* Ga-Zn-O in the amorphous phase (Ga:Zn at. ratio 2:1), O atom (bonded to 2 Ga and 1 Zn; 3.57 Å from the defect) at an O vacancy (charge +2; the missing O was bonded to 2 Ga and 1 Zn; nearest metals Ga at 1.9 Å, Ga at 2.2 Å, Zn at 2.5 Å, Ga at 3.4 Å and Ga at 3.5 Å): DFT-r2SCAN (remark: such values missed their lab check; a learned potential made the glass) quadrupole coupling C_Q of ¹⁷O 5.38 MHz, field-gradient asymmetry η 0.61
* beta-Si3N4 in P6_3/m, vanadium replacing silicon, charge -1, spin 1, about Cs symmetry, nucleus: Si with 4 N at 1.69 to 1.75 Å, 3.16 Å from the atom with the most spin, mean of 2 alike: r2SCAN on HSE06 geometries net spin on the atom (in its Voronoi cell) 0.007 electrons
* (101)-oriented alpha-cristobalite SiO2 with 4.9 Q3 Si-OH surface sites per nm², band of the Hf-N stretch of NH bonded to Hf and N (mixed with the motion of the slab's own bonds; one mode per cell) at the reacting site after the step O-HfCl3* + Me2NNH2 → O-HfCl2(NHNMe2)* + HCl (earlier: HfCl4 binds at O-H and loses Cl as HCl), 1.6 nm² cell: DFT-PBEsol (remark: such values missed their lab check in r2SCAN+rVV10; the product may have lower forms; less sure, as it couples to atoms that were held) harmonic wavenumber 650 cm-1
* SiC in P6_3mc, N interstitial at a threading edge dislocation, 4H polytype, Burgers vector 1/3⟨11-20⟩, line along [0001], glide plane (1-100), lowest core structure found, one defect per 10.1 Å of line: HSE06 on r2SCAN geometries (remark: not checked against measurements) most stable charge state (at the core, Fermi level at mid-gap) 0.00 e, most stable charge state (in the bulk, Fermi level at mid-gap) 0.00 e, transition level above the bulk valence band (0/-1, at the core) 1.78 eV, transition level above the bulk valence band (+3/+1, in the bulk) 0.56 eV, transition level above the bulk valence band (+1/0, in the bulk) 0.92 eV, transition level above the bulk valence band (0/-1, in the bulk) 2.06 eV
* the reaction Ni(CH3CH(CH3)NCHCHNC(CH3)CH3)(iPr-dad)* → Ni(iPr-dad)* + CH3CH(CH3)NCHCHNC(CH3)CH3* on Ni(111), iPr-dad: 1,4-diisopropyl-1,4-diazabutadiene: harmonic transition-state theory on RPBE//rev-vdW-DF2 (remark: the saddle has no imaginary mode on a rigid slab; close to its periodic image, so may depend on the cell's size) log10 of the backward rate constant in s⁻¹ (300 °C, per site at unit coverages) -3.0
* bare (110) face of GaAs, Si atom (bonded to 2 N and 2 C) of intact adsorbed SiMe2(NMe2)2, coverage 0.74 per nm²: r2SCAN on r2SCAN+rVV10 geometries Bader charge of Si (ground state) 2.92 e, Bader charge of Si (with the core hole, counting its charge) 2.35 e, adsorbate's gain of Bader electrons with the core hole (which overstates the charge transfer) 0.15
* gaseous RuF2, name: ruthenium difluoride: binary-encounter-Bethe (BEB) theory on G0W0 levels//ωB97X-D3(BJ) (remark: not checked against measurements) total electron-impact ionization cross section at 12 eV 0.143 Å², total electron-impact ionization cross section at 15 eV 0.711 Å², total electron-impact ionization cross section at 20 eV 2.28 Å², total electron-impact ionization cross section at 30 eV 4.56 Å², total electron-impact ionization cross section at 50 eV 6.69 Å², total electron-impact ionization cross section at 70 eV 7.49 Å²
* Ru in P63/mmc, Ti-N pair (Ti on Ru's site and interstitial N), 96-site supercell, 3.36 Å apart, sharing 3 host neighbours, N beside 6 Ru: DFT-r2SCAN change in the relaxation volume on pairing -0.2 Å³, largest displacement of a host atom 0.13 Å, Bader charge of Ti 1.42 e, shortest Ti-Ru distance 2.63 Å, displacement of Ti off the lattice site 0.05 Å, Bader charge of N -1.09 e
* aminated monoclinic HfO2(001), with 3.8 bridging NH2 and 3.8 bridging OH per nm², then modified (added HCl: 1.9 per nm²), recoil ejection of HfCl from the surface, kick along the outward normal to the group HfCl as a whole with ligands that it shared with its neighbours, which has 6 Hf-O and 1 Cl-Hf bonds to the surface and whose Hf lies 3.18 Å below the highest atom, 1.06 nm² cell at 0 K, one trajectory after a recoil of 25.11 eV, the departing fragment being the kicked atoms with any ligands that hung on them, less any that have broken away: r2SCAN molecular dynamics (remark: may be off, as the trajectory didn't conserve energy well) force pulling the departing fragment back (at 11.8 fs) 7.48 eV/Å, force pulling the departing fragment back (at 22.3 fs) 6.56 eV/Å, force pulling the departing fragment back (at 35.8 fs) 6.30 eV/Å, force pulling the departing fragment back (at 49.3 fs) 6.30 eV/Å, force pulling the departing fragment back (at 64.3 fs) 5.71 eV/Å, force pulling the departing fragment back (at 82.3 fs) 5.64 eV/Å
* Si(100)-(2×1):Cl with one Cl per dimer Si atom, one impact of a neutral 50 eV Ar atom, incident at 30° from the normal, on a line that passes 1.19 Å from Cl 1.9 Å above the top and 1.03 Å from Si 1.2 Å below the top, slab at 0 K, at the moment of the greatest force on the projectile: DFT-r2SCAN (remark: not checked against measurements; one trajectory, not a mean) potential energy (relative to the slab at rest and the projectile far away) 12.44 eV
* a-InGaZnO (In:Ga:Zn = 1:2:1), metal with a share of the trapped electrons at an O vacancy holding one H (charge -1; with two electrons trapped on metals): LAK ΔSCF on r2SCAN geometries (remark: not checked against measurements; a learned potential made the glass; without the cell's charged background, about 0.2 eV higher per unit of positive charge; some sites may ionize in a larger cell; some sites aren't minima in HSE06; some sites include a lasting rearrangement of the glass; most sites are probably less stable than at charge +1) core-level In 3d binding-energy shift (relative to its element's mean in the defect-free film, mean over the 3 sites where it's bonded to 3 O) -0.66 eV, core-level In 3d binding-energy shift (relative to its element's mean in the defect-free film, mean over the 13 sites where it's bonded to 4 O) -0.49 eV, core-level In 3d binding-energy shift (relative to its element's mean in the defect-free film, mean over the 3 sites where it's bonded to 5 O) -0.59 eV
* Al at the CSL interface of Ru(0001) with two graphene layers, one solute atom per 0.82 nm², matched at 13:16 surface cells, rotated by 13.9°, graphene strained by -1% and -1%: r2SCAN+rVV10 (remark: not checked against measurements; an idealized interface, with no sites tried inside the graphene) free-surface segregation energy from a substitutional site in bulk Ru (negative if bound) (solute on the graphene fracture surface) 3.38 eV
* Ga-Zn-O in the amorphous phase (Ga:Zn at. ratio 5:1), Ga atom (bonded to 4 O; 3.28 Å from the defect) at an O vacancy (charge 0; the missing O was bonded to 2 Ga and 1 Zn; nearest metals Ga at 1.6 Å, Ga at 1.7 Å, Zn at 2.6 Å, Ga at 3.0 Å and Ga at 3.3 Å): DFT-r2SCAN (remark: not checked against measurements; a learned potential made the glass; with the core hole its sign may differ) initial-state Ga 1s binding-energy shift (relative to its element's mean in the defect-free film) 0.41 eV, initial-state Ga 1s binding-energy shift (relative to the same atom without the defect) 0.17 eV
* HfSiO4 in I4_1/amd, gadolinium replacing silicon, in the growth that favours it most, with chemical potentials relative to the elements of -8.08 eV for Gd and -7.1 eV for Si: r2SCAN with HSE06 band edges (remark: not converged with the cell's size; the guest's 4f shell is frozen; not checked against measurements) formation energy with Fermi level at valence band top (charge +3) 3.13 eV, formation energy with Fermi level at valence band top (charge +2) 3.50 eV, formation energy with Fermi level at valence band top (charge +1) 4.63 eV, formation energy with Fermi level at valence band top (charge -1) 8.08 eV, formation energy with Fermi level in mid gap 4.46 eV
* ordered AlSb0.125As0.875 in F-43m, boron replacing antimony, an ordered alloy: DFT-HSE06 (remark: a further charge may be stable) highest stable charge 0.00 e, lowest stable charge -2 e
* a-InGaZnO (In:Ga:Zn = 10:1:1), O atom (bonded to 4 In; 2.97 Å from the defect) at an O vacancy holding one H (charge +1; as H on metal; the missing O was bonded to 4 In; nearest metals In at 2.1 Å, In at 2.1 Å, In at 2.5 Å, In at 2.9 Å and Zn at 3.7 Å): DFT-r2SCAN (remark: not checked against measurements; a learned potential made the glass; without the cell's charged background, about 0.2 eV higher per unit of positive charge; with the core hole its sign may differ) initial-state O 1s binding-energy shift (relative to its element's mean in the defect-free film) 0.01 eV, initial-state O 1s binding-energy shift (relative to the same atom without the defect) 0.07 eV
* RuTi in Pm-3m, silver diffusion by exchange with a vacancy, on Ti's site, paired with a vacancy of Ti: optB86b-vdW on r2SCAN geometries (remark: the same calculation in r2SCAN missed its lab check; may not be converged with the cell's size; an upper bound) activation energy of diffusion at a fixed vacancy concentration 2.98 eV
* clean cubic TaN(100) in a distorted geometry, surface Ta atom (bonded to 4 N, and to N of the adsorbate; 0.5 Å below the adsorbate-free surface's top heavy atom) beside intact adsorbed W(NtBu)2(NMe2)2, coverage 0.65 per nm²: r2SCAN on r2SCAN+rVV10 geometries (remark: the thin slab distorts; the surface is metastable, as it has a lower form; at best metastable, as a reacted form is lower; a bond of the surface opens) Bader charge of Ta (ground state) 1.59 e, Bader charge of Ta (with the core hole, counting its charge) 1.03 e
* pristine copper (111) substrate, C atom (bonded to 3 H and N; one of 8 alike) of intact adsorbed Zr(NMe2)4, coverage 0.67 per nm²: r2SCAN ΔSCF on r2SCAN+rVV10 geometries (remark: not checked against measurements) core-level C 1s binding-energy shift (relative to C bonded to 3 H and N in gaseous Zr(NMe2)4, a mean over 8 such atoms, after adding the adsorbate-free surface's work function) -0.48 eV, initial-state part of the C 1s shift (relative to C bonded to 3 H and N in gaseous Zr(NMe2)4, a mean over 8 such atoms, after adding the adsorbate-free surface's work function) 1.49 eV, final-state (screening) part of the C 1s shift (relative to C bonded to 3 H and N in gaseous Zr(NMe2)4, a mean over 8 such atoms, after adding the adsorbate-free surface's work function) -1.97 eV
* In-Zn-O in the amorphous phase (In:Zn at. ratio 1:5), O atom (bonded to 2 In and 3 Zn; 2.96 Å from the defect) at interstitial H (charge -1; as H on metal; nearest metals In at 1.8 Å, Zn at 2.7 Å, In at 2.8 Å, Zn at 2.9 Å and Zn at 2.9 Å): HSE06 on r2SCAN geometries (remark: such values missed their lab check; a learned potential made the glass; usually not the lowest form at this charge; includes a lasting rearrangement of the glass) quadrupole coupling C_Q of ¹⁷O 1.99 MHz
* freestanding (110)-oriented tetragonal Hf0.5Zr0.5O2 (P42/nmc) thin film with a thickness of 6 cation layers, indexed on a 3.6 × 3.6 × 5.2 Å cell, Hf and Zr in alternate planes, with 4 H2O taken up on each face per 26 Å² cell: PBEsol on r2SCAN+rVV10 geometries (remark: the same calculation in r2SCAN+rVV10 missed its lab check; the bare film is only metastable) energy change from the bare film (per H2O taken up, negative if favorable) -1.249 eV
* rhombohedral LaAlO3, silver replacing aluminum: DFT-r2SCAN Bader charge of the Ag atom (defect charge +2) 1.56 e, Bader charge of the Ag atom (defect charge +1) 1.42 e, Bader charge of the Ag atom (defect charge 0) 1.27 e, Bader charge of the Ag atom (defect charge -1) 1.01 e, Bader charge of the Ag atom (defect charge -2) 0.62 e
* CH2CH* → CH2C* + H* on the Al-terminated Ni2Al3(10-11) surface: RPBE//rev-vdW-DF2 activation barrier from the adsorbed reactant 0.72 eV
* a-InGaZnO (In:Ga:Zn = 4:2:3), O atom (bonded to 1 In, 1 Ga and 1 Zn; 3.72 Å from the defect) at an O vacancy with one H 2.2 Å away (charge -1; as H on metal; the missing O was bonded to 1 In, 1 Ga and 2 Zn; the metals nearest to the vacant site are Zn at 1.4 Å, Ga at 1.5 Å, Zn at 2.0 Å, In at 2.4 Å and Zn at 3.4 Å): HSE06 on r2SCAN geometries (remark: such values missed their lab check; a learned potential made the glass; it may ionize in a larger cell; metals trap two of the electrons, and in HSE06 such forms are almost never as stable as charge +1) quadrupole coupling C_Q of ¹⁷O 4.52 MHz
* unmodified ZrO2(-111) in the monoclinic phase, ordered monolayer of the phosphonic acid C11H23O3P (R-PO(OH)2 → RPO3H* + H*, R = undec-10-enyl, H* on a surface anion): rev-vdW-DF2 (remark: this kind of calculation missed its lab check; at one density or more, a proton has passed between the heads, so the equation gives their average form; at one density or more, protons moved, so the layer isn't quite the equation's product) packing density with the lowest energy per molecule (out of 2.25 and 4.51) 2.25 molecules/nm²
* W in Im-3m, free-standing (110) nanofilm (thickness 1.12 nm), 5 atomic layers, with 7 Cl atoms/nm² adsorbed in an ordered layer on the top face: DFT-r2SCAN (remark: this method missed its lab check on elements' work functions) work function (mean of the top and bottom faces) 4.62 eV
* interstitial H in amorphous In-Si oxide (In:Si = 14:1), 18 sampled sites that can trap electrons, Fermi level at the conduction band minimum: HISS (remark: a learned potential made the glass; not checked against measurements) share of sites whose stable charge is +1 100 %
* Cu_i near the a-Al2O3/a-InGaZn4O7 interface, 1.8 Å into the amorphous Al2O3 from interface 1, bonded to 4 O at charge +3, bonded to 4 O at charge +1, Fermi level at the VBM of amorphous InGaZn4O7, against fcc Cu: HISS (remark: one site in one model; a hybrid's energy for a metal is a doubtful reference; not checked against measurements) formation energy (charge +1) -1.99 eV
* N diffusion toward the bulk at the Mo(100) surface, the most weakly bound atom of an adsorbed layer of 10.1 N atoms/nm² (8 per cell), with the others left on the surface, from its most stable site up to 2.15 Å deep to that 2.15 to 4.3 Å deep: r2SCAN+rVV10 on rescaled rev-vdW-DF2 geometries (remark: not checked against measurements) overall barrier (without zero-point energy) 2.04 eV
* a single H adatom on Ir(110): transition-state theory on r2SCAN+rVV10 with PBEsol's prefactor (remark: this method missed its lab check on barriers; the program warned about an electronic state; the slab's magnetism may be an artefact) rate per path of hopping in the second easiest direction (25 °C) 1.3e+07 s⁻¹, rate per path of hopping in the second easiest direction (100 °C) 2.1e+08 s⁻¹, rate per path of hopping in the second easiest direction (250 °C) 5.7e+09 s⁻¹, rate per path of hopping in the second easiest direction (400 °C) 3.7e+10 s⁻¹
* α-Al2O3 in R-3c, interstitial W, net spin 1 μB at charge +1 and 0 μB at charge 0: DFT-HSE06 (remark: such values missed their lab check) emission width at 0 K (hole capture at charge 0) 0.73 eV
* interstitial F in non-crystalline In-Ga oxide of metal ratio In:Ga = 1:2, at a site where it rests at charge -1 as a fluoride ion, with F bonded to Ga at 1.98 Å, In at 2.17 Å, In at 2.29 Å, Fermi level at the conduction band minimum, against ½F2: DD-PBE0 (remark: a learned potential made the glass; not checked against measurements; one site in one model; includes a lasting rearrangement of the glass) formation energy (charge -1) -3.49 eV